First-principles data

With HSE, we obtain for orthorhombic LaPa$_2$O$_6$ (Immm) (remark: the magnetic order is undecided) a net spin moment of 0.00 μB per atom.

With r²SCAN, we obtain for orthorhombic Y$_2$Rh$_2$In (Immm) a net spin moment of 0.00 μB per atom.

With HSE, we obtain for rhombohedral CaHgO$_2$ (R$\bar{3}$m) a net spin moment of 0.00 μB per atom.

With HSE, we obtain for double perovskite Ba$_2$ZnUO$_6$ a net spin moment of 0.00 μB per atom.

With r²SCAN+rVV10, we obtain for orthorhombic KGd$_2$CuSe$_4$ (Cmcm) a net spin moment of 0.00 μB per atom.

Calculations on CuAu-I ordered InGaAs2 (P-4m2) with HSEsol yield a net spin moment of 0.00 μB per atom.

Calculations on monoclinic Mg$_3$Ta$_2$O$_8$ (C2/c) with HSE yield a net spin moment of 0.00 μB per atom.

Calculations on orthorhombic ScInSn (Cmcm) with r²SCAN yield a net spin moment of 0.00 μB per atom.

Calculations on monoclinic ZnMnSi$_2$O$_6$ (P2$_1$/c) with r²SCANh yield a net spin moment of 0.00 μB per atom.

Calculations on Sc2BiTe (P-6m2) with r²SCAN+rVV10 yield a net spin moment of 0.00 μB per atom.

With r²SCAN, we obtain for monoclinic MgAlO(PO$_4$) (P2$_1$/c) a net spin moment of 0.00 μB per atom.

With r²SCAN, we obtain for monoclinic KPbF$_5$ (C2/c) a net spin moment of 0.00 μB per atom.

With r²SCAN+U, we obtain for triclinic GaTiF$_6$ (P$\bar{1}$) (remark: the magnetic order is undecided) a net spin moment of 0.12 μB per atom.

With r²SCAN+rVV10, we obtain for rhombohedral Cs$_2$PbNb$_6$Cl$_{18}$ (R$\bar{3}$) a net spin moment of 0.00 μB per atom.

With r²SCAN, we obtain for rhombohedral Li$_2$GeTeO$_6$ (R3) a net spin moment of 0.00 μB per atom.

With r²SCAN, we obtain for orthorhombic HfTa$_2$N$_4$ (Cmcm) a net spin moment of 0.00 μB per atom.

Calculations on AcBiO3 (P21/c) with r²SCAN+rVV10 yield a net spin moment of 0.00 μB per atom.

With r²SCAN+rVV10, we obtain for orthorhombic BeIn$_2$GeN$_4$ (Pmn2$_1$) a net spin moment of 0.00 μB per atom.

Calculations on orthorhombic CaNb$_2$O$_4$ (Pbcm) with r²SCAN yield a net spin moment of 0.00 μB per atom.

With r²SCAN+rVV10, we obtain for Na6HgBi5 (Cmmm) a net spin moment of 0.00 μB per atom.

Calculations on monoclinic Bi$_2$O$_2$(SO$_4$) (C2/c) with r²SCAN+rVV10 yield a net spin moment of 0.00 μB per atom.

With r²SCAN+rVV10, we obtain for orthorhombic ScVSi (Immm) a net spin moment of 0.11 μB per atom.

With HSE, we obtain for chalcopyrite copper aluminum disulfide a net spin moment of 0.00 μB per atom.

Calculations on Ag2MgGeS4 (Pc) with r²SCAN+rVV10 yield a net spin moment of 0.00 μB per atom.

Calculations on LiCaBi (Pnma) with r²SCAN+rVV10 yield a net spin moment of 0.00 μB per atom.

Calculations on CoCd3Zn4Sn8Sb16 (I-4) with r²SCAN+rVV10 yield a net spin moment of 0.00 μB per atom.

With r²SCAN+rVV10, we obtain for AlAs3O6 (Cc) a net spin moment of 0.00 μB per atom.

Calculations on monoclinic CaS$_3$O$_{10}$ (P2$_1$/c) with r²SCAN yield a net spin moment of 0.00 μB per atom.

Calculations on monoclinic CoNi$_3$Si$_4$ (Pm) with r²SCAN yield a net spin moment of 0.00 μB per atom.

With r²SCAN+U, we obtain for triclinic Na$_5$Mn$_2$(CO$_3$)$_2$(PO$_4$)$_2$ (P$\bar{1}$) (remark: the magnetic order is undecided) a net spin moment of 0.36 μB per atom.

With r²SCAN, we obtain for orthorhombic LaCu$_2$Al$_5$ (Immm) a net spin moment of 0.00 μB per atom.

Calculations on pyrite-type platinum pernitride with r²SCAN+rVV10 yield a net spin moment of 0.00 μB per atom.